Computed values

[DFT (r2SCAN)] Sc2AgAuSn2S8 (Imm2): highest Γ-point phonon frequency of the simulation cell = 361.3 cm-1, mixing energy relative to ScAgSnS4 and ScAuSnS4 in the Imma structure = -0.226 meV atom⁻¹
[PET-MAD-S 1.6 (machine-learned potential)] ordered Mg0.5Cd0.25Zn0.25S0.75Te0.25 (Pm): compression modulus = 55 GPa
[sX-LDA] Mg2Pd5PtB (I4mm): electronic density of states near the Fermi level (within about 0.4 eV) = 0.161 states/eV per atom
[hybrid DFT (HSE06)] monoclinic aluminum niobate: computed Eg = 5.23 eV
[hybrid DFT (HSE06)] Al2BiSbO8 (Cmmm), Hg substituting for Al, 1 in 4: computed widest band gap in the vicinity of the Fermi level = 1.092 eV, computed highest occupied to lowest unoccupied eigenvalue gap = 0.000 eV
[DFT (PBEsol)] CoPdNi2 (P-6m2): softest optical mode frequency at q = 0 (negative if unstable) = 76.35 cm-1
[DFT (PBEsol)] La2PtAs2 (10-10) surface (P6_3/mmc), 11.3 Å thick: electronic density of states near the Fermi level (within about 0.2 eV) = 0.352 states/eV per atom
[PET-OMat-S (machine-learned potential)] ScAu3 (Pmmn): formation energy per atom = -0.66 eV/atom
[rVV10] Pd4NiCuSn2 (Pmmm), platinum substitutional on palladium (site 1 of 3), 12.5% Pt doping: electronic density of states near the Fermi level (within about 0.4 eV) = 0.393 states/eV per atom
[r2SCAN+D3(BJ)-ATM] La2Zn2AsSbO2 (P4mm) (remark: doubtful: it includes the strain energy of another functional's geometry): formation energy per atom = -2.02 eV/atom
[hybrid DFT (HSE06)] AuCu2Zn (100) surface (I-4m2), 5.6 Å thick: electronic density of states near the Fermi level (within about 0.2 eV) = 0.241 states/eV per atom
[DFT (r2SCAN)] Sc4PdGa3 (Pmm2), neutral carbon interstitial, relative to the pure elements, supercell of 32 atoms: E_form = -0.18 eV
[DFT (LDA)] Ti10VSb5 (C2), neutral titanium monovacancy (6-fold site), relative to the pure elements, supercell of 32 atoms (remark: doubtful: it includes the strain energy of another functional's geometry): E_form = 1.67 eV
[DFT (LDA)] Mg2Rh (Cmcm) (remark: doubtful: it includes the strain energy of another functional's geometry): formation energy per atom = -0.37 eV/atom
[GAM] Nb2VMo (110) surface (Fm-3m), 11.2 Å thick: vacuum work function = 4.39 eV
[rMS-RPBEl] La4Ag3Au (Pm): electronic density of states near the Fermi level (within about 0.4 eV) = 0.916 states/eV per atom
[DFT (r2SCAN)] Mg3Sc2Au2Zn (P-4m2), Ni substituting for Zn, 1 in 4: ΔE_sub = 0.31 eV
[DFT (PBEsol)] Sc4AsTe2Se2 (C2/m): formation energy per atom = -1.40 eV/atom
[DFT (r2SCAN)] V2NiCu (110) surface (P4/mmm), 3.5 Å thick: mean nearest-neighbour distance = 2.376 Å, slab thickness d between the centres of the outermost atoms = 1.618 Å, shortest interatomic distance = 2.338 Å
[hybrid DFT (HSE06)] Nb2V2C3 (R3m), boron substitutional on carbon (site 1 of 3), substitution level 1/12: electronic density of states near the Fermi level (within about 0.4 eV) = 0.407 states/eV per atom
[DFT (PBEsol)] MgScCu4 (F-43m), Ag substituting for Mg, 12.5% Ag: electronic density of states near the Fermi level (within about 0.4 eV) = 0.514 states/eV per atom
[MACE-MPA-0 (machine-learned potential)] Ta3WIr4 (Pmmm), palladium substitutional on iridium (next to 4 Ir, 6 Ta and 2 W), substitution level 1/16: ΔE_sub = 0.52 eV
[MACE-MPA-0 (machine-learned potential)] Co5Pt4 (I4/mmm): compression modulus = 233 GPa
[DFT (PBEsol)] Ba2PtGa (R3m) (remark: doubtful): mean carrier speed at the Fermi energy = 2.582 10⁵ m/s